palladium zinc selenide (Pd₅ZnSe) (P4/mmm, #123)
functional: rSCAN
calculated VBM–CBM gap: 0.0 eV

ZrRb₂Cl₂Br₄ (C2/m, #12)
functional: DFT-LDA
remark: doubtful
orientationally averaged effective hole mass (harmonic average): 1.822 mₑ

Au2Si (Fm-3m)
functional: TM
average volume per atom: 18 A^3/atom

Ca-Pd-Al compound CaPdAl₆ (P4/mmm, #123), biaxial ε_∥ = -0.8%, (001) plane
functional: SG4
average volume per atom: 19 A^3/atom

Zr-Ru-In compound Zr₂RuIn (P4/mmm, #123), lattice parameters set to Zr₂FeIn values
functional: GGA-PBEsol
mean distance to the closest neighbouring atom: 2.835 angstrom
⟨d_NN⟩ (Ru site, 8-fold coordination): 2.752 angstrom

germanium-III, shear strain of +1.12% between the [110] and [001] directions
functional: r2SCAN meta-GGA
strain energy E_s: 0.462 meV/atom
shear stress τ: 0.631 GPa

LiAlTe2 (I-42d)
functional: AM05
average volume per atom: 30 A^3/atom

GeAlSbSe (P3m1, #156)
functional: SevenNet-l3i5+D3(BJ) (machine-learned potential)
remark: without LO-TO splitting
highest optical phonon frequency at Γ: 408 cm⁻¹

Ti-Pt-Zn compound Ti₄PtZn (Cmmm, #65)
functional: WC
average DOS within approximately ±0.2 eV of the Fermi level: 0.885 states/eV per atom

TaRuCoPt (P2/m)
functional: r2SCAN+rVV10
average DOS within approximately ±0.4 eV of the Fermi level: 0.637 states/eV per atom

InGaAl2Sb4 (P-4m2)
functional: PET-OMAD-S+D3(BJ) (machine-learned potential)
remark: without LO-TO splitting
highest optical phonon frequency at Γ: 333 cm⁻¹

Ti-Nb-Pt compound Ti₃Nb₃Pt₂ (Pmm2, #25)
functional: MACE-MPA-0 (machine-learned potential)
E_form: -0.5 eV atom⁻¹

TiNb2 (P63/mmc)
functional: r2SCAN meta-GGA
average volume per atom: 18 A^3/atom

Sr-Al-Pt-Pb compound SrAl₂PtPb (I4mm, #107)
functional: BEEF-vdW
remark: doubtful: it includes the strain energy of another functional's geometry
E_form: -0.6 eV atom⁻¹

strontium magnesium selenide (SrMg₂Se₃) (Immm, #71), lattice parameters set to CaMg₂Se₃ values
functional: r2SCAN meta-GGA
static dielectric constant ε_0: 22

CsNaPH (P3m1)
functional: HSE06 hybrid DFT
calculated VBM–CBM gap: 1.8 eV

AlGa₂P₂As (P3̄m1, #164)
functional: optB86b-vdW
E_form: -0.1 eV atom⁻¹

lithium iron fluoride (LiFeF₆) (P312, #149), lattice parameters set to LiRuF₆ values
functional: GGA-PBEsol
net magnetization: 0.4 μB/atom

Ga₂AsN (Cm, #8)
functional: rev-vdW-DF2
average volume per atom: 17 A^3/atom

Ca₃AsBrCl₂ (P4/mmm, #123)
functional: PET-OMAD-S (machine-learned potential)
remark: without LO-TO splitting
highest optical phonon frequency at Γ: 246 cm⁻¹

Ni-Cu-Pt compound Ni₃Cu₂Pt (C2/m, #12)
functional: HSE06 hybrid DFT
net magnetization: 0.5 μB/atom

Ti-Ta-Cu compound TiTaCu₂ (P2/m, #10)
functional: HSE06 hybrid DFT
lowest ω_opt(Γ) (< 0 if imaginary): 47.65 cm⁻¹

Ir3Ga (P4/mmm)
functional: GGA-PBEsol
C13: 217.2 GPa
C33: 414.8 GPa
C44: 78.31 GPa
directionally averaged bare plasma frequency: 6.229 eV
basal-plane Drude plasma energy ħω_p: 6.615 eV
⟨ρλ⟩ (orientational average): 6.996 10⁻¹⁶ Ω m²

AlGa₃PAs₃ (Pmm2, #25), uniaxial strain ∥ [010]: -0.75%
functional: GFN1-xTB (tight binding)
strain energy E_s: 0.355 meV/atom
uniaxial normal stress (compression negative): -0.678 GPa